TiNi3Pt (Cm)
functional: r²SCAN+rVV10
theoretical band-gap energy: 0.00 eV

La4Hg3Ga (R-3m)
functional: WC
electronic DOS in a window of about ±0.2 eV centered on the Fermi energy: 1.406 states/eV per atom

W3MoS3Se5 (P3m1), at 3 GPa
functional: GFN1-xTB (tight binding)
average volume per atom: 17.4 Å³ per atom

Ta2WRh (Fm-3m)
functional: DFT (PBEsol)
average volume per atom: 16.1 Å³ per atom

Cu7Te (Fm-3m)
functional: GFN1-xTB (tight binding)
bulk modulus: 98 GPa

HfTiCu (I4mm), +3% uniaxial strain along [100], other dimensions held
functional: r2SCAN meta-GGA
lowest zone-centre optic mode frequency (negative when imaginary): 131.8 cm^-1

palladium monogermanide (P213), at 5 GPa
functional: HSE06 hybrid DFT
remark: without LO-TO splitting
maximum zone-center phonon frequency (no LO-TO splitting): 191 cm^-1

CaRhNiGa2 (I-4m2)
functional: HSE06 hybrid DFT
average volume per atom: 17.5 Å³ per atom